First-principles data

At the PBEsol level, a single Bi adatom at a close-packed step of Al(100) (remark: the same calculation in r2SCAN+rVV10 missed its lab check on metal adatoms) shows a ΔE_ads at the bottom of the step, from the free atom (negative for exothermic adsorption) of -3.618 eV.